* monoclinic HfO2 (P21/c), Ca on Hf's site next to a vacancy of O, charge -1, spin 1/2, on the O site with 3 Hf at a mean 2.08 Å, about C1 symmetry, nucleus: Hf with 6 O at 2.03 to 2.22 Å, with the most spin: r²SCAN on HSE06 geometries spin-up minus spin-down electron count in the atom's Voronoi cell 0.321 electrons
* 4H-SiC (P63mc), Cl on C's site next to vanadium (V, which isn't a vacancy) on Si's site, 4H polytype, charge +1, spin 3/2, on the quasi-cubic site of C and the quasi-cubic site of Si, about Cs symmetry, nucleus: Si with 3 C at 1.83 to 1.84 Å, 1 Cl at 2.55 Å and 2 Si at 2.61 to 2.63 Å, 4.05 Å from the atom with the most spin: PBEsol on HSE06 geometries spin-up minus spin-down electron count in the atom's Voronoi cell 0.284 electrons
* ordered Hf0.5Zr0.5O2 (Pc, no. 7), complex formed by La at the Zr position and W at the Hf position (La_Zr–W_Hf), polar orthorhombic phase, Hf and Zr in alternate (001) planes, charge -1, spin 1, about C1 symmetry, nucleus: W with 7 O at 1.93 to 2.26 Å, part of the defect and with the most spin: hybrid DFT (HSE06) spin-up minus spin-down electron count in the atom's Voronoi cell 1.503 electrons, integrated s spin density inside the atomic PAW sphere 0.071 electrons, net p-electron spin within the atom's projector augmented-wave sphere 0.006 electrons, d-projected spin magnetization within the atom's PAW sphere 1.431 electrons, f-projected spin magnetization within the atom's PAW sphere 0.001 electrons
* silicon (Si), Ti at an interstitial site (Ti_i), charge 0, spin 1, about C3v symmetry, nucleus: Si with 4 Si at 2.34 to 2.35 Å, 4.52 Å from the atom with the most spin, mean of 6 alike: PBEsol on HSE06 geometries (remark: the ground state is unsure) spin-up minus spin-down electron count in the atom's Voronoi cell 0.008 electrons